First-principles data

amorphous Si3N4 with 4.3 NH2 and 4.3 NH per nm², reaction N-H* + HfI4 → N-HfI3* + HI, 1.16 nm² cell by ωB97M-V//r2SCAN+rVV10 (remark: r2SCAN+rVV10 missed its lab check on barriers; its edge-sharing tetrahedra may be unusually reactive; one patch of a glass that a learned potential made; the slab has a lower form) => transition-state energy (relative to the separated reactants) -1.53 eV
α-cristobalite SiO2(101) with 4.9 single silanols per nm², reaction O-[C3H9Si]* + Ru(EtCp)2 → O-Ru(EtCp)* + [C3H9Si]EtCp (Ru(EtCp)2 = bis(ethylcyclopentadienyl)ruthenium) at a full inhibitor layer of (dimethylamino)trimethylsilane (bound by SiMe3(NMe2) + H* → SiC3H9* + C2H7N; 2.5 per nm²), less one molecule per cell,, 1.63 nm² cell by optB88-vdW//r2SCAN+rVV10 (remark: not checked against measurements; a higher saddle may lie on the way; from a constrained structure, not a true saddle) => transition-state energy (relative to the separated reactants) 2.34 eV, activation barrier (from the adsorbed state) 3.46 eV
bare TiN(100), reaction [C2F3O2]* + Ru(EtCp)2 → EtCp* + [C2F3O2]Ru(EtCp)* (Ru(EtCp)2 = bis(ethylcyclopentadienyl)ruthenium) at a full inhibitor layer of CF3COOH (bound by CF3COOH → C2O2F3* + ½ H2; 5.6 per nm²), less one molecule per cell,, 1.78 nm² cell by rev-vdW-DF2//r2SCAN+rVV10 (remark: not checked against measurements; a lower path may exist; from a constrained structure, not a true saddle) => transition-state energy (relative to the separated reactants) 4.99 eV, activation barrier (from the adsorbed state) 5.57 eV
amorphous HfO₂ surface bearing 6.7 OH groups per nm², reaction Hf(NMe2)4 → HfC8H24N4(H)* (in which the surface's O-H bond parts, with what it took from the surface in brackets; Hf(NMe2)4 = tetrakis(dimethylamido)hafnium) at a full inhibitor layer of (dimethylamino)trimethylsilane (bound by SiMe3(NMe2) + H* → SiC3H9* + C2H7N; 2.5 per nm²), less one molecule per cell,, in-plane cell area 1.19 nm² by HSE06-D3(BJ)//r2SCAN+rVV10 (remark: not checked against measurements; from a constrained structure, not a true saddle; one patch of a glass that a learned potential made) => transition-state energy (relative to the separated reactants) -0.95 eV, activation barrier (from the adsorbed state) 0.30 eV, shift of the transition-state energy by the inhibitor (inhibited less uninhibited surface, each at its best site) 1.52 eV
clean (001) surface of C54-type TiSi₂, reaction HfCpCl3 → HfCl3* + C5H5* (HfCpCl3 = trichloro(cyclopentadienyl)hafnium), in-plane cell area 1.57 nm² by rev-vdW-DF2//r2SCAN+rVV10 (remark: r2SCAN+rVV10 missed its lab check on barriers; a higher saddle may lie on the way; other bonds change too; the slab has a lower form) => transition-state energy (relative to the separated reactants) -2.39 eV
MgSiO₃ (amorphous), reaction Mg-O + H2O → Mg-OH + H-O of one molecule with one Mg-O bond, one Mg–O bond (1.91 Å, chosen for a low saddle-point energy), Mg under attack 5-fold coordinated by O, leaving O shared by 1 Si and 2 Mg at 88° and 170° to the bond by PBE0-D3(BJ) on r2SCAN+rVV10 geometries (remark: barely checked against measurements; a learned potential made the glass; other bonds change too; probably about 0.2 eV too low, to judge by coupled cluster on molecules; the search is unsure in glasses with a metal; the attacked bond doesn't fully break) => transition-state energy (relative to the free gas and the empty glass) -0.75 eV
bare Ru(0001), reaction HfCp(OMe)3 → Hf(C5H5)(OMe)2* + OMe* (HfCp(OMe)3 = (cyclopentadienyl)trimethoxohafnium) at a full inhibitor layer of acetic acid (bound by AcOH → C2H3O2* + ½ H2; 7.6 per nm²), less one molecule per cell,, 1.57 nm² cell by rev-vdW-DF2//r2SCAN+rVV10 (remark: not checked against measurements; an unconfirmed saddle; the inhibitors move aside, over an unknown barrier) => transition-state energy (relative to the separated reactants) 1.44 eV, activation barrier (from the adsorbed state) 2.08 eV, shift of the transition-state energy by the inhibitor (inhibited less uninhibited surface, each at its best site) 3.29 eV
clean (110) facet of Mo, reaction [C4H9S]* + Mo(CO)6 → [C4H9S]Mo(CO)5* + CO at a full inhibitor layer of butanethiol (bound by BuSH → C4H9S* + ½ H2; 5.9 per nm²), in-plane cell area 1.54 nm² by optB88-vdW//r2SCAN+rVV10 (remark: not checked against measurements; a structure isn't fully relaxed; from a constrained structure, not a true saddle) => transition-state energy (relative to the separated reactants) 5.08 eV, activation barrier (from the adsorbed state) 5.58 eV
clean (110) facet of W, reaction Ru(acac)2(CO)2 → Ru(acac)(CO)2* + acac* (Ru(acac)2(CO)2 = bis(acetylacetonato)dicarbonylruthenium), in-plane cell area 1.48 nm² by rev-vdW-DF2//r2SCAN+rVV10 (remark: r2SCAN+rVV10 missed its lab check on barriers; crowded by its periodic images; the saddle covers only part of the step) => transition-state energy (relative to the separated reactants) -5.16 eV
hydroxylated monoclinic ZrO2(-111), with 4.5 bridging OH per nm², reaction [C4H9S]* + Ru(tmm)(CO)3 → [C4H9S]Ru(tmm)(CO)2* + CO (Ru(tmm)(CO)3 = tricarbonyl(trimethylenemethane)ruthenium) at a full inhibitor layer of butanethiol (bound by BuSH + OH* → C4H9S* + H2O; 3.0 per nm²), 1.33 nm² cell by optB88-vdW//r2SCAN+rVV10 (remark: not checked against measurements; an unconfirmed saddle) => transition-state energy (relative to the separated reactants) 0.73 eV, activation barrier (from the adsorbed state) 1.68 eV
clean (0001) facet of Co, reaction Ru(EtCp)2 → Ru(EtCp)* + EtCp* (Ru(EtCp)2 = bis(ethylcyclopentadienyl)ruthenium), in-plane cell area 0.84 nm² by optB88-vdW//r2SCAN+rVV10 (remark: r2SCAN+rVV10 missed its lab check on barriers; a higher saddle may lie on the way; crowded by its periodic images) => transition-state energy (relative to the separated reactants) -0.45 eV
bare Cu(111), reaction HfCl4 → HfCl3* + Cl* at a full inhibitor layer of 1,3-dimethylimidazol-2-ylidene (bound by IMe → C5H7N2* + ½ H2; 3.4 per nm²), less one molecule per cell,, 1.48 nm² cell by rev-vdW-DF2//r2SCAN+rVV10 (remark: not checked against measurements; the inhibitors move aside, over an unknown barrier) => transition-state energy (relative to the separated reactants) -0.34 eV, activation barrier (from the adsorbed state) 0.40 eV, shift of the transition-state energy by the inhibitor (inhibited less uninhibited surface, each at its best site) 0.30 eV, reaction energy (from the separated reactants to the adsorbed products) -0.73 eV
organosilicate glass (SiCOH) with CH2 as a quarter of its bridges (modelled as Si32C16O48H32), reaction Si-C + HCl → Si-Cl + H-C of one molecule with one Si-C bond, at one 1.86 Å bond picked as typical, with the attacked Si bonded to 2 O and 2 C, and the leaving C to 2 H and 2 Si at angles of 107°, 110° and 115° to the bond by rev-vdW-DF2 on r2SCAN+rVV10 geometries (remark: barely checked against measurements; the glass is a bond-switching model; probably about 0.2 eV too low, to judge by coupled cluster on molecules) => transition-state energy (relative to the free gas and the empty glass) 1.86 eV, activation barrier (from the molecule's lowest state beside the bond) 1.75 eV
Si₄O₅N₂ (amorphous), reaction Si-N + H2O → Si-OH + H-N of one molecule with one Si-N bond, at one 1.84 Å bond picked for a low transition state and for a low product, with the attacked Si bonded to 3 O and 1 N, and the leaving N to 3 Si at angles of 110° and 142° to the bond by r2SCAN+rVV10 (remark: barely checked against measurements; a learned potential made the glass; probably about 0.2 eV too low, to judge by coupled cluster on molecules) => transition-state energy (relative to the free gas and the empty glass) 0.01 eV, activation barrier (from the molecule's lowest state beside the bond) 0.26 eV
amorphous hydrogenated silicon carbonitride (a-SiCN:H) containing 39 at.% hydrogen (Si₃₆N₂₂C₂₈H₅₄ model), reaction Si-H + CH3OH → Si-OCH3 + H2 of one molecule with one Si-H bond, attack at Si with 1 H, 2 N and 1 C nearest neighbors, breaking a typical 1.49 Å bond to H, itself attached to 1 Si by r2SCAN+rVV10 (remark: barely checked against measurements; the glass is a bond-switching model; probably about 0.2 eV too low, to judge by coupled cluster on molecules) => transition-state energy (relative to the free gas and the empty glass) 1.41 eV, activation barrier (from the molecule's lowest state beside the bond) 2.00 eV
amorphous hydrogenated silicon carbonitride (a-SiCN:H) containing 21 at.% hydrogen (Si₄₆N₃₂C₂₆H₂₈ model), reaction Si-H + H2O → Si-OH + H2 of one molecule with one Si-H bond, average of 3 typical bonds by r2SCAN on r2SCAN+rVV10 geometries (remark: barely checked against measurements; the glass is a bond-switching model; this glass's gap and easiest reactions may be those of defects; probably about 0.2 eV too low, to judge by coupled cluster on molecules; many such bonds gave no path) => transition-state energy (relative to the free gas and the empty glass) 1.64 eV, activation barrier (from the molecule's lowest state beside the bond) 1.86 eV